Computed values

## Zr2Ni6Rh (C2/m)
DFT (r2SCAN) results
mean Bader effective charge Q_B of Zr: 1.66 e
mean Bader effective charge Q_B of Ni: -0.41 e
mean Bader effective charge Q_B of Rh: -0.86 e

## TlRuP2O8 (R-3, No. 148)
DFT (r2SCAN) results
mean Bader effective charge Q_B of Tl: 0.88 e
mean Bader effective charge Q_B of Ru: 2.29 e
mean Bader effective charge Q_B of P: 3.86 e
mean Bader effective charge Q_B of O: -1.36 e